orthorhombic Mn$_5$GeSi$_2$ in Amm2 by r2SCAN → largest atomic moment 3.32 μB, magnetisation 1.60 T, size of the spin polarisation at Fermi level 7 %, lead of parallel spins over the best other order 32 meV per magnetic atom
rhombohedral MnGeTe$_3$ in R$\bar{3}$ by r²SCAN+rVV10 → volume 28.4 Å³/atom
SrSi4O9 in P321 by HSE06 → computed band gap 6.63 eV
triclinic Ti$_{15}$SiO$_{32}$ in P1 by HSE06 → computed band gap 3.89 eV
(10$\bar{1}$4)-oriented rhombohedral MgFeTi(PO$_4$)$_3$ surface in R3c by r²SCAN+U → surface energy 0.69 J/m2
Be7ZnSn8Sb16 in I-4 by r2SCAN → bulk modulus 51 GPa
tetragonal ordered Hg$_{0.5}$Zn$_{0.5}$SnSb$_2$ in I$\bar{4}$ by r²SCAN+rVV10 → density 6.30 g/cm³, energy above competing phases 26 meV/atom, cohesive energy 2.59 eV/atom, states at Fermi level 0.00 per eV per atom
tetragonal CaSm$_{16}$Zn$_7$Sb$_{32}$ in I$\bar{4}$2m by r²SCAN+rVV10 → formation energy -0.85 eV/atom
monoclinic InTa$_3$O$_9$ in P2$_1$/m by a search for surface states (r²SCAN) → computed semilocal surface band gap 2.97 eV
(100)-oriented cubic zinc chromite surface in Fd$\bar{3}$m by r²SCAN+U → surface energy 1.81 J/m2
Li4V5O10 in P-1 by r²SCAN+U → shear modulus 70 GPa, Young's modulus 173 GPa
trigonal HgNi$_2$Se$_3$ in P$\bar{3}$m1 by r2SCAN → bulk modulus 58 GPa